Computed values

compound; system; method; remark; avg. O bond length (O CN = 2, negative polar face) [Å]; average partial charge (Bader) of O with cation coordination number 2 at the negative polar surface [e]; avg. O bond length (O CN = 4, negative polar face) [Å]; average partial charge (Bader) of O with cation coordination number 4 at the negative polar surface [e]
a free-standing (001) film of 6 cation layers cut from polar orthorhombic (Pca21) ZrO2; polar axis c, in-plane lattice relaxed, with areas as cut, bare, faces named by its polarization as cut; r²SCAN+rVV10; "not checked against measurements; the film left that phase as it relaxed, and what it became depends on the search"; 1.99; -1.24; 2.23; -1.38